Simulation summary

Task: estimate the r²SCAN result for Cu2InGaSe2Te2 (space group C2) ((001)-plane biaxial strain: +3%).
Answer: distance from Se to its farthest first-shell neighbor 2.662 Å and strain perpendicular to the (001) plane -1.964 %